When Bi3TaO7 [C2221, #20] is calculated with DFT (r2SCAN) (remark: has imaginary modes), the most imaginary phonon frequency is -157 cm-1, the highest phonon frequency is 861 cm-1 and the highest longitudinal phonon frequency at gamma is 861 cm-1. When electrons in vacancy-ordered double perovskite rubidium hexabromopalladate is calculated with HSE06 + SOC, the highest power factor over relaxation time (300 K) is 7.8 ×10¹⁰ W/(m K² s), the highest power factor over relaxation time (600 K) is 20 ×10¹⁰ W/(m K² s) and the highest power factor over relaxation time (900 K) is 32 ×10¹⁰ W/(m K² s). We ran DFT (r2SCAN) on zirconium nitride fluoride (ZrNF) [P21/c, #14] and found that its mean on site force constant (Zr) is 343 N/m, its mean on site force constant (N) is 281 N/m and its mean on site force constant (F) is 89 N/m. When Ga3BN4 [Cm, #8] is calculated with DFT (r2SCAN), the mean electronic permittivity is 5.39.